Computed values

| compound | space group | case | functional | result |
|---|---|---|---|---|
| Ge₂SiN₄ | #122 | - | DFT-PBE | unit-cell edge length a 6.787 Å; lattice parameter c 6.660 Å |
| Hf3Ge2 | P4/mbm | Y substituting for Hf (4-fold site), 1 in 18 | DFT-PBEsol | unit-cell edge length a 7.138 Å; lattice parameter c 3.658 Å; average distance from the dopant site to its 4 nearest neighbors 2.830 Å; volume change per atom 1.206 % |
| GeSiCSn | #186 | Al_Ge center, 1 in 8 | DFT (r2SCAN) | unit-cell edge length a 3.709 Å; lattice parameter c 12.46 Å; average distance from the dopant site to its 4 nearest neighbors 2.430 Å; volume change per atom 0.431 % |
| IrWO5 | Amm2 | - | DFT-PBEsol | unit-cell edge length a 3.770 Å; b lattice parameter 3.923 Å; lattice parameter c 12.35 Å; density 8.290 g/cm^3; average nearest-neighbor distance 1.893 Å; shortest interatomic contact 1.795 Å |
| δ-AuSn | #194 | Pd_Au center, 25% Pd | DFT (LDA) | unit-cell edge length a 4.203 Å; lattice parameter c 5.539 Å; average distance from the dopant site to its 8 nearest neighbors 2.731 Å; volume change per atom -3.888 % |
| MgZnSi2O6 | R3 | - | DFT-PBEsol | unit-cell edge length a 4.754 Å; lattice parameter c 13.70 Å |
| 6H-zinc(II) selenide | #186 | In_Zn center (site 1 of 3), 1 in 18 | DFT-PBEsol | unit-cell edge length a 4.015 Å; lattice parameter c 19.68 Å; average distance from the dopant site to its 4 nearest neighbors 2.676 Å; volume change per atom 2.450 % |
| Mo₃CrN₄ | #187 | - | DFT-PBEsol | unit-cell edge length a 2.789 Å; lattice parameter c 11.08 Å; density 8.808 g/cm^3; average nearest-neighbor distance 2.096 Å; shortest interatomic contact 2.036 Å |